CAM-B3LYP predicts that monoclinic Sr4HfPbO8 (space group P2/m) has a calculated band gap of 6.4 eV.
HSE06 hybrid DFT predicts that orthorhombic IrNiGeSi (space group Pmn21) has a calculated band gap of 0.0 eV.